{"formula": "double perovskite Sr2InReO6", "xc": "MACE-MPA-0 (machine-learned potential)", "remark": "without LO-TO splitting", "highest phonon wavenumber at q = 0 (without LO–TO splitting) [cm-1]": 646}